DFT results

α-cristobalite SiO2(101) with 4.9 single silanols per nm², reaction O-VO(OiPr)2* + H → O-VO(OiPr)* + iPrOH (ligand's removal by a hydrogen atom; following O-H* + VO(OiPr)3 → O-VO(OiPr)2* + iPrOH; the grafted V is bonded to one O of the surface), 1.63 nm² cell
functional: rev-vdW-DF2//r2SCAN+rVV10
remark: not checked against measurements
surface reaction barrier from the adsorbed reactant, E<sub>act</sub>: 0.10 eV
apparent activation energy (TS relative to the separated reactants): 0.04 eV
reverse barrier from the adsorbed products: 1.85 eV
max(E<sub>j</sub> − E<sub>i</sub>) over all states i and later states j of the reaction path, including the desorbed state: 1.04 eV

(2×1) Si<sub>0.5</sub>Ge<sub>0.5</sub>(100) with one hydrogen atom chemisorbed on each atom of the surface dimers, etch step (*Ge)(*Si)GeH2 → the surface without it + GeH2(g) (GeH2 leaving; once the site has reacted with 1 H2), at the Ge that starts bonded to H at 1.53, H at 1.54, Si at 2.39 and Ge at 2.43 Å, whose 2.39 Å bond breaks, whose 2.43 Å bond breaks, 1.22 nm² cell
functional: RPBE//r2SCAN+rVV10
remark: r2SCAN+rVV10 missed its lab check on barriers; no saddle was found; one random arrangement of the alloy
E<sub>a</sub>: 2.94 eV

NH<sub>2</sub>/NH-terminated β-Si<sub>3</sub>N<sub>4</sub>(0001) (6.0 NH<sub>2</sub>/nm², 6.0 NH/nm²), etch step (*N)SiF3 + PF3(g) → *N(PF2) + SiF4(g) (PF3 breaking the last Si-N back bond; once the site has reacted with 2 HF), 1.50 nm² supercell
functional: rev-vdW-DF2//r2SCAN+rVV10
remark: r2SCAN+rVV10 missed its lab check on barriers
E(TS) − E(adsorbed reactants): 1.75 eV
E(TS) − E(separated reactants): 1.46 eV
reverse activation energy from an intermediate: 1.79 eV
max(E<sub>later</sub> − E<sub>earlier</sub>) over all pairs of states on the reaction pathway, desorption included: 1.75 eV

Si(100)-2×1 slab with the dangling bond of every dimer atom saturated by one H, reaction Si-H* + Cu(hfac)(vtms) → Si-Cu(vtms)* + Hhfac (ligand exchange on a hydrogen-ended surface; vtms = vinyltrimethylsilane), 1.18 nm² surface cell
functional: RPBE//r2SCAN+rVV10
remark: not checked against measurements; crowded by its periodic images
E(TS) − E(adsorbed reactants): 1.43 eV
ΔE‡ relative to separated reactants: 1.92 eV
reverse barrier from the adsorbed products: 0.23 eV